Compound  Theory  Interfacial distance [Å]
TiAl (101) on Ti-terminated CaTiO3 (010)  r2SCAN+rVV10  1.37
CoAl (110) on BaO (001)  r2SCAN+rVV10  2.61